Simulation summary

crystal & symmetry & case & method & remark & result \\
\hline
hydroxylated monoclinic ZrO$_{2}$($\bar{1}$11) facet bearing 4.5 bridging OH groups per square nanometer & - & reaction O-[C3H9Si]* + HfCl4 → O-HfCl3* + [C3H9Si]Cl at a full inhibitor layer of (dimethylamino)trimethylsilane (bound by SiMe3(NMe2) + H* → SiC3H9* + C2H7N; 3.0 per nm²), 1.33 nm² surface unit cell, gas-phase pressure of 10 Pa & transition-state theory on ωB97M-V//r2SCAN+rVV10 & not checked against measurements; from a constrained structure, not a true saddle; the top may be a constrained point on the way into the layer; with estimated vibrations & Arrhenius activation energy for reaction from the adsorbed state (250 °C) 0.79 eV; log k (base 10, k in s⁻¹) for the surface reaction from the adsorbed state at 250 °C 5.0; log10 of the reverse rate constant in s⁻¹ at 250 °C 1.2; log10 of the reaction probability per impingement at T = 250 °C -8.7 \\
Ga_In point defect close to the interface of amorphous HfO$_{2}$ on amorphous In$_{2}$O$_{3}$ & - & 3.1 angstroms inside the In$_{2}$O$_{3}$ (amorphous) from interface 1 & HSE06 hybrid DFT & one site in one model; a metastable level; the glass itself may hold the carrier; this method missed its lab check & (+1/0) charge transition level above the a-In$_{2}$O$_{3}$ VBM 1.06 eV \\
monoclinic As2Se3 & P21/c & H on Se's site, on the 4e site with 2 As neighbours at a mean 2.41 Å & r2SCAN+rVV10 & - & number of unpaired electrons in the +1 charge state 0.0; number of unpaired electrons in the 0 charge state 1; number of unpaired electrons in the -1 charge state 0.0; H local moment for q = 0 (PAW sphere) 0.00 μ_B \\
GaAs (F-43m) with Ge on 3.7% of the As sites (8.1×10²⁰ cm⁻³) & - & periodic array of neutral dopants, at the undoped r2SCAN lattice, no spin-orbit coupling & TASK on r2SCAN geometries & not checked against measurements & undoped-host L-valley offset E$_{L}$ − E$_{c}$ 0.337 eV; dopant-induced change in the L-valley offset from the conduction band edge -0.011 eV \\
amorphous Si$_{3}$N$_{4}$ with 4.3 NH$_{2}$/nm² and 4.3 NH/nm² vs amorphous SiO$_{2}$ with 4.1 OH/nm² & - & initial uptake of MoCl5 after the inhibitor acetylacetone (enol) (100 Pa; a full layer wherever it stays), precursor supplied at 10 Pa & transition-state theory on r2SCAN+rVV10 (no better than guessing on published processes) & this method missed its lab check on sticking probabilities; first steps on ideal surfaces, not a film's selectivity; one patch of a glass that a learned potential made; the limits are for a further step that takes 1 s or no time; the slab has a lower form; this approach missed its lab check on selectivity; uptake on Si3N4 may be too high; uptake on SiO2 may be too low & lower end of the estimated range of log10 of the Si$_{3}$N$_{4}$ versus SiO$_{2}$ uptake-rate ratio at 550 °C -33.6; log10(r_Si$_{3}$N$_{4}$/r_SiO$_{2}$) upper bound (550 °C) -20.0 \\
isolated neutral Mn–Sb atom pair & - & energies in the center-of-mass system, collision at zero impact parameter, lowest state found & scalar-relativistic r2SCAN & not checked against measurements & classical turning point at 1 eV 1.962 Å; classical turning point at 3 eV 1.850 Å; classical turning point at 10 eV 1.645 Å; classical turning point at 30 eV 1.399 Å; classical turning point at 100 eV 1.117 Å; classical turning point at 300 eV 0.858 Å \\
hydroxylated α-cristobalite SiO$_{2}$(101) (single silanols, 4.9 OH/nm²) & - & reaction O-H* + GeCl4 → O-GeCl3* + HCl (first ligand exchange), cell area 1.63 nm² & r2SCAN+rVV10 & - & TS bond length of the new H-Cl bond 1.95 Å; TS bond length of the new Ge-O bond 1.93 Å; saddle-point distance R(O···H) of the bond broken in the reaction 1.01 Å; saddle-point distance R(Ge···Cl) of the bond broken in the reaction 2.66 Å \\
cubic Ge & Fd$\bar{3}$m & As_Ge at the 30° Shockley partial, Burgers vector 1/6⟨112⟩, line along ⟨110⟩, glide plane (111), core structure: glide set, with its core atoms paired along the line, one defect per 16.1 Å of line & r2SCAN meta-GGA & - & nearest-neighbor distance of As at the dislocation core, charge state +1 2.45 Å; q_Löwdin(As) at the dislocation core, defect charge q = +1 0.10 e; distance from the dislocation core center to the most stable site, q = +1 4.3 Å; excess Voronoi volume, in the undecorated dislocation core, of the lowest-energy site for defect charge +1 -4.8 % \\